SrMgAl4 [No. 191] | PET-MAD-S 1.6 (machine-learned potential) | G_Hill 27.84 GPa | E_Hill 69.43 GPa | C11 93.79 GPa | C12 40.95 GPa | C13 18.78 GPa | C33 75.28 GPa